Calculated properties

YAlCO [R-3m]; HSE; computed energy gap 1.3 eV
Ta-Pd compound Ta2Pd [P4/nmm], pressure: 2 GPa; optB86b-vdW; DOS within ~0.2 eV of EF 0.806 states/eV per atom
Y-Ru-Pd-Zn compound Y2RuPdZn [Imm2]; GGA-PBEsol; ΔHf -0.6 eV/atom
V-Cu compound V7Cu [Im-3m]; HSE; DOS within ~0.2 eV of EF 0.969 states/eV per atom
Ti-Ir-Cd-Al compound TiIrCdAl [F-43m]; PET-MAD-S 1.6 (machine-learned potential); Hill shear modulus 36.42 GPa; VRH-averaged elastic modulus E 101.4 GPa; elastic tensor component C11 177.3 GPa; elastic tensor component C12 146.8 GPa; elastic tensor component C44 64.39 GPa; νH 0.392
potassium rubidium lithium telluride KRbLi2Te2 [P4mm]; r²SCAN+D4; volume per atom 31 Å³/atom
HfPtNiZn [F-43m], +1% biaxial strain in the (111) plane; r²SCAN; computed energy gap 0.0 eV
magnesium lanthanum titanium oxide MgLa2TiO6 [R-3]; GGA-PBEsol; wavenumber of the lowest-lying optical phonon at the Brillouin zone centre (negative if imaginary) -50.49 1/cm